- Nb6PdGa in Pm-3, No. 200, neutral palladium on the gallium site (Pd_Ga), cell size N_atoms = 32: DFT (r2SCAN) density of states within about 0.4 eV of the Fermi energy 1.071 states/eV per atom
- (11-20)-oriented CdZn2S2Te surface in P3m1, No. 156, slab thickness = 8.1 Å: WC (remark: doubtful: it includes the strain energy of another functional's geometry) surface energy 0.38 J/m2
- (010)-oriented Cs2AgCuO4 surface in Amm2, No. 38, slab thickness = 10.4 Å: DFT (PBEsol) VBM depth below vacuum 3.63 eV
- Rb2SnZn2Te4 in P-1, No. 2, neutral tellurium vacancy (V_Te) (3-fold site), cell size N_atoms = 27: vdW-DF3-opt2 theoretical maximum gap around the Fermi energy 0.430 eV, theoretical E_LUMO − E_HOMO 0.430 eV
- WPd2 in Immm, No. 71, neutral tungsten vacancy (V_W), cell size N_atoms = 27: r2SCAN-L density of states within about 0.4 eV of the Fermi energy 0.629 states/eV per atom
- VIrCuGa, thin film exposing the (110) face, thickness ~10 Å, Ag replacing the outermost Cu atoms: DFT (PBEsol) workfunction 4.92 eV
- MgTiPt6 in P4/mmm, No. 123, neutral titanium vacancy (V_Ti), cell size N_atoms = 32: r2SCAN+SOC density of states within about 0.4 eV of the Fermi energy 0.706 states/eV per atom
- (11-20)-oriented ordered Cd0.75Zn0.25S0.25Te0.75 surface in R3m, No. 160, slab thickness = 4.4 Å: DFT (PBEsol) VBM depth below vacuum 5.52 eV
- Mg2Hf2Zr in I4/mmm, No. 139: DFT (r2SCAN) density of states within about 0.4 eV of the Fermi energy 0.699 states/eV per atom
- Ca3Al3Si2NbO14 in P321, No. 150, lead dopant on an aluminum site (Pb_Al), on 1 of 6 sublattice sites: mTASK (remark: doubtful) theoretical maximum gap around the Fermi energy 2.173 eV
- MoPd8 in I4/mmm, No. 139: TM density of states within about 0.2 eV of the Fermi energy 0.895 states/eV per atom
- La2NiN2 in I4/mmm, No. 139, neutral nickel on the nitrogen site (Ni_N), cell size N_atoms = 25: r2SCAN+rVV10 density of states within about 0.4 eV of the Fermi energy 0.304 states/eV per atom